- RuSeS (Pmn2<sub>1</sub>): r²SCAN computed least direct gap 1.41 eV
- Gd<sub>3</sub>Ni (Pnma): r²SCAN nearest neighbours (Gd–Ni) 2.77 Å
- LaPd<sub>2</sub>Sn<sub>2</sub> (C2/m): r²SCAN field gradient Vzz (La) -7.06 ×10²¹ V/m², field gradient's asymmetry (La) 0.37, quadrupole coupling size (La) 35.2 MHz, highest NQR line (La) 7.43 MHz, field gradient Vzz (Pd) -2.88 ×10²¹ V/m², field gradient's asymmetry (Pd) 0.67
- Nb6W5Al (Immm): r²SCAN states at the Fermi level per eV per atom of its element (Nb 4d) 0.47, states at the Fermi level per eV per atom of its element (W 5d) 0.47, states at the Fermi level per eV per atom of its element (Al 3p) 0.27
- RbLiHfF<sub>6</sub> (P-31c): r²SCAN formation energy -3.68 eV/atom
- C<sub>22</sub>H<sub>20</sub>B<sub>2</sub>F<sub>8</sub>N<sub>4</sub> (P-1): r²SCAN+rVV10 volume 9.2 Å³/atom
- Ba<sub>2</sub>LaCu<sub>2</sub>NbO<sub>8</sub> (I4/mcm): r²SCAN gap slope with pressure 4.5 meV/GPa, computed gap slope with log volume -0.59 eV, computed least direct gap slope with log volume 0.43 eV, log moment slope with log volume 0.12, hydrostatic bulk modulus 130 GPa
- Cr<sub>2</sub>Pd<sub>4</sub>Au<sub>3</sub> (C2/m): r²SCAN states at the Fermi level 0.53 per eV per atom
- Y<sub>8</sub>Si<sub>3</sub>AsTe<sub>4</sub> (R-3m): r²SCAN+rVV10 band centre from the Fermi level (filled shells, As 4p) -2.91 eV, electrons per atom (filled shells, Te 5s) 1.6, band centre from the Fermi level (filled shells, Te 5s) -12.08 eV, electrons per atom (filled shells, Te 5p) 4.6, band centre from the Fermi level (filled shells, Te 5p) -3.72 eV
- Mn2FeIr (I4/mmm): r²SCAN computed band gap 0.00 eV
- Cs<sub>2</sub>CdSnO<sub>4</sub> (I-4): HSE computed band gap 3.38 eV
- V6PtGa (Amm2): r²SCAN nearest neighbours (V–V) 2.51 Å, nearest neighbours (V–Ga) 2.56 Å, nearest neighbours (V–Pt) 2.60 Å
- CsSrSbCl<sub>6</sub> (P312): r²SCAN+rVV10 hole mass (in the ab plane) 23 m_e, hole mass (along c) 19 m_e
- CrNi<sub>6</sub>Rh (Fmmm): r²SCAN shear modulus 99.5 GPa, Young's modulus 256 GPa, Poisson ratio 0.29, density 9.30 g/cm³, hydrostatic bulk modulus 199 GPa, universal anisotropy index 0.88
- Cu2MnTi3S8 (R-3m): r²SCAN nearest neighbours (Cu–S) 2.25 Å, nearest neighbours (Ti–S) 2.43 Å, nearest neighbours (Mn–S) 2.47 Å
- GdCu<sub>2</sub>Sn<sub>2</sub> (P4/nmm): r²SCAN log moment slope with log volume 0.03, hydrostatic bulk modulus 87.2 GPa
- Al<sub>19</sub>CrO<sub>30</sub> (P1): r²SCAN+U effective density of valence states at 300 K 3.5e+20 per cm³, distance to the next valence band of its spin 0.06 eV, distance to the valence top of the other spin 1.05 eV
- AuSbO<sub>4</sub> (C2/c): r²SCAN elastic constant (C44) 26.4 GPa, elastic constant (C55) 17.7 GPa, elastic constant (C66) 51.2 GPa, elastic constant (C15) 2.7 GPa, elastic constant (C25) 5.8 GPa, elastic constant (C35) -10.9 GPa
- BaCa(SeO<sub>4</sub>)<sub>2</sub> (R-3): r²SCAN shear modulus 23.9 GPa, Young's modulus 61.5 GPa, Poisson ratio 0.28, density 4.26 g/cm³, hydrostatic bulk modulus 46.5 GPa, universal anisotropy index 1.5
- Tb2Te4O11 (C2/c): r²SCAN nearest neighbours (Te–O) 1.84 Å, nearest neighbours (Tb–O) 2.27 Å
- TlAuVCl6 (P1): r²SCAN+U+rVV10 magnetisation 0.049 T
- Ag<sub>5</sub>SF<sub>5</sub> (C2/m): r²SCAN states at the Fermi level 0.43 per eV per atom
- Na<sub>6</sub>VBr<sub>8</sub> (Fm-3m): r²SCAN+U+rVV10 effective density of valence states at 300 K 1.7e+21 per cm³, distance to the next valence band of its spin 0.00 eV, distance to the valence top of the other spin 1.63 eV
- L21 Co<sub>2</sub>VSi: r²SCAN with spin–orbit coupling orbital moments (spins along a, Co) 0.022 μB, orbital moments (spins along a, V) 0.004 μB
- YZn<sub>9</sub>Al<sub>2</sub> (I4<sub>1</sub>/amd): r²SCAN mean Bader charge (Y) 1.67 e, mean Bader charge (Zn) -0.40 e, mean Bader charge (Al) 0.95 e
- Ta<sub>2</sub>O<sub>3</sub>(SeO<sub>3</sub>)<sub>2</sub> (P2<sub>1</sub>/c): r²SCAN mean electron effective mass 5.40 m_e
- Zr<sub>4</sub>CO (Pnc2): r²SCAN reflectance (450 nm) 44 %, reflectance (550 nm) 46 %, reflectance (633 nm) 47 %, reflectance (650 nm) 47 %
- Zr<sub>5</sub>S<sub>8</sub> (R-3m): r²SCAN mean interband ε2 from 800 to 2500 nm 11
- Nb4InSiC2 (P-6m2): r²SCAN unscreened plasma energy of free electrons 3.49 eV, least unscreened plasma energy over polarisations 2.30 eV, lowest plasmon 18.40 eV, sunlight absorbed by an opaque piece 45 %, daylight through a 10 nm film 21 %, width of hyperbolic range 0.00 eV
- CoRuGaGe (F-43m): r²SCAN shear modulus 48.4 GPa, Young's modulus 134 GPa, Poisson ratio 0.39, density 9.81 g/cm³, hydrostatic bulk modulus 196 GPa, universal anisotropy index 0.10
- K<sub>2</sub>TlPu<sub>3</sub>O<sub>12</sub> (R-3m): r²SCAN mean electron effective mass 2.50 m_e
- VZnAl<sub>2</sub> (I-4m2): r²SCAN states at the Fermi level per eV per atom of its element (V 3d) 0.87, states at the Fermi level per eV per atom of its element (Zn 3d) 0.015, states at the Fermi level per eV per atom of its element (Al 3p) 0.14